Simulation summary

1. K6PAs in P-6m2: MS2 (remark: doubtful: it includes the strain energy of another functional's geometry) energy of formation -0.30 eV per atom
2. monoclinic GeHf₂N₄ in Pm: LDA (remark: doubtful: it includes the strain energy of another functional's geometry) energy of formation -1.19 eV per atom
3. YGaAl2O6 in R32, R3 order with 25% unlike pairs: PBEsol (remark: doubtful: it includes the strain energy of another functional's geometry) energy of formation -2.77 eV per atom
4. tetragonal Pb₃Se₂Te in I4/mmm: PBE energy of formation -0.49 eV per atom
5. Co2NiSi6 in C2/m, C2/m order: r2SCAN (remark: doubtful: it includes the strain energy of another functional's geometry) energy of formation -0.43 eV per atom
6. orthorhombic PbGeH₈ in Amm2: LDA energy of formation 0.13 eV per atom
7. monoclinic intermetallic Mo₃Ru₃Al₅ in Cm: LDA energy of formation -0.20 eV per atom
8. tetragonal zirconium chromium boride Zr₂CrB₂ in P4/mbm, spins ferromagnetic: PBE energy of formation -0.50 eV per atom